DFT results

Calculations on the reaction Ru(tmm)(CO)3 → Ru(tmm)(CO)2* + CO (Ru(tmm)(CO)3 = tricarbonyl(trimethylenemethane)ruthenium) at a full inhibitor layer of butanethiol (bound by BuSH → C4H9S* + H*; 0.8 per nm²) on unpassivated a-HfO2 slab without adsorbates (1.19 nm² cell) with r2SCAN+rVV10 (remark: not checked against measurements; from a constrained structure, not a true saddle; one patch of a glass that a learned potential made) yield an apparent activation energy relative to the separated reactants of 0.85 eV, a surface reaction barrier starting from the adsorbed state of 2.00 eV and a transition-state energy difference between the inhibited and uninhibited surfaces (inhibited − uninhibited, each at its best site) of 0.71 eV.
Calculations on Mo(CO)6 adsorbed on a full inhibitor layer of 3-hexyne (bound by hexyne → C6H9* + ½ H2; 2.8 per nm²), less one molecule per cell, on bare TiN(100) (1.78 nm² cell) with optB88-vdW//r2SCAN+rVV10 (remark: not checked against measurements) yield a ΔE_ads for the molecularly adsorbed state (negative = stable) of -0.84 eV.